* Sr3SnTe4 (P4/mmm): r2SCAN+rVV10 formation energy -1.6 eV/atom